Simulation summary

Li4Zr3O8 (P2/c), (012) surface by r2SCAN -> E_surf 1.1 J m⁻²